First-principles data

Within r2SCAN with HSE06 band edges, a Mn interstitial defect in HfZrO4 [Cmmm] (dopant-favourable growth limit, μ_Mn − μ_Mn(elemental) = 0 eV) (remark: a lower state may be missing; an unsure finite-size correction; not checked against measurements) is found to have a formation energy E_f of the defect with charge +4 for a Fermi level at the top of the valence band of -9.73 eV.

The reaction N-H* + BMe3 → N-BMe2* + CH4 (first ligand exchange) on β-Si3N4(0001) with 6.0 NH2 and 6.0 NH per nm² (1.50 nm² cell) was studied in HSE06-D3(BJ)//r2SCAN+rVV10 (remark: not checked against measurements), where its pre-reaction adsorption energy (negative = energetically favorable) equals -0.96 eV, its energy of the separated products relative to the separated reactants equals -1.46 eV, its reaction energy from isolated reactants to adsorbed products (before desorption) equals -1.59 eV and its energy cost of releasing the product molecule from the surface into the gas phase equals 0.13 eV.

A random distribution of As on the Cu sublattice of Cu [Fm-3m] (c = 2.9/100 per lattice site) was studied in DFT-PBEsol, where its N(EF) equals 0.29 states/(eV atom).

Within DFT-r2SCAN, Br at a vacancy trap on the Si sublattice of NiSi [Pnma] (Br coordination: 6 Ni + 2 Si) is found to have a minimum Br-Ni distance of 2.32 Å, a minimum Br-Si distance of 2.87 Å and a distance from Br to the nearest ideal Si lattice site (vacant) of 0.16 Å.

A Ba dopant on a Mo site in 2H-MoSe2 was studied in DD-RSH-CAM (remark: a charge may not be stable; a further charge may be stable), where its highest thermodynamically stable charge state equals 1 e and its lowest value of q among the stable charge states equals -2 e.

Within transition-state theory on HSE06-D3(BJ)//r2SCAN+rVV10 with a ωB97M-V cluster correction, the etch step (*O)3SiF + HF(g) → (*O)2SiF2 + *OH (HF breaking the Si-O back bond, with a neighbouring group of the surface as the proton's relay) on amorphous SiO2 terminated with free OH groups at 1.4 per nm² (at the Si atom initially bonded to one F (1.58 Å) and three O (1.63, 1.63, 1.65 Å), 1.63 Å bond cleaved, 1.45 nm² surface cell) (remark: r2SCAN+rVV10 missed its lab check on barriers; one patch of a glass that a learned potential made; one site of one small amorphous model; other bonds change too; the surface is metastable, as it has a lower form) is found to have a log10 of the rate constant in s⁻¹ for passage from the adsorbed state through the TS at 25 °C of -15.9, a log10 of the rate constant in s⁻¹ for passage from the adsorbed state through the TS at 250 °C of -3.3 and a log10 of the rate constant in s⁻¹ for passage from the adsorbed state through the TS at 600 °C of 3.3.

AlClI2* on Al/Cu-terminated θ-CuAl2(101) was studied in rev-vdW-DF2 (remark: some starts fell apart, so it may be short-lived), where its zero-point energy change on adsorption (ΔZPE) equals 0 eV, its net atoms-in-molecules (AIM) charge of the adsorbate equals -0.28 e, its change in work function due to adsorption of one adsorbate per 1.41 nm² equals 0.32 eV and its harmonic ν_max of the adsorbate equals 489 cm^-1.

Within DFT-r2SCAN, an O atom (bonded to 2 In and 2 Zn; 3.02 Å from the defect) at interstitial H (charge -1; as H on metal; nearest metals Zn at 1.7 Å, In at 1.9 Å, In at 2.8 Å, Zn at 2.8 Å and Zn at 2.9 Å) in indium zinc oxide (amorphous, 1 In per 5 Zn) (remark: not checked against measurements; a learned potential made the glass; usually not the lowest form at this charge; without the cell's charged background, about 0.2 eV higher per unit of positive charge; with the core hole its sign may differ) is found to have an O 1s BE shift (initial state only) vs. mean O BE of the defect-free film of 0.28 eV and an initial-state O 1s core-level binding energy shift relative to the same atom in the defect-free structure of -0.28 eV.

The reaction H* + H* → H2(g) (recombinative desorption) at two bonded surface atoms (Ga-H and As-H) on otherwise clean (110) surface of GaAs subjected to +3.0% strain in the surface plane (surface cell area 1.44 nm²) was studied in r2SCAN+rVV10 (remark: this method missed its lab check on barriers; a higher saddle may lie on the way), where its forward reaction barrier, Ea,fwd equals 1.40 eV and its reverse activation energy from the adsorbed products equals 1.27 eV.

Within DD-r2SCAN, a Hg dopant on a Sn site in rutile SnO2 (minimum-energy configuration at every charge state) (remark: the supercell may bias an open shell's anisotropy; not checked against measurements) is found to have a change in formation energy per unit tensile biaxial strain in the (001) plane for charge state +1 with the Fermi level at the valence band maximum of 53 meV/% and a slope of defect formation energy vs. tensile strain, uniaxial stress along [100], charge +1, Fermi level at the valence band edge of 11 meV/%.

Within r2SCAN on HSE06 geometries, a defect pair of a Ge dopant on a Zr site and a Ga dopant on a Zr site in monoclinic ZrO2 (charge 0, spin 1/2, about C1 symmetry, nucleus: Zr with 7 O at 2.07 to 2.24 Å, 3.89 Å from the atom with the most spin) (remark: a lower, rearranged state exists; the isotropic part is numerically unsure by about 3 MHz; the isotropic part lacks core polarization; in a test radical the isotropic part was over 25% off the all-electron value) is found to have an isotropic ⁹¹Zr HFCC of 1.69 MHz.

Within DFT-HSE06, Ca on Hf's site next to W on Hf's site in monoclinic HfO2 [P21/c] (charge -1, spin 1/2, about C1 symmetry, nucleus: Ca with 7 O at 2.20 to 2.41 Å, part of the defect, 3.28 Å from the atom with the most spin) is found to have an eQV_zz/h for ⁴³Ca of -1.87 MHz, a ηQ of 0.78, a Voronoi atomic spin population ρ of 0.001 electrons and a s contribution to the site's PAW-sphere spin magnetisation of 0.001 electrons.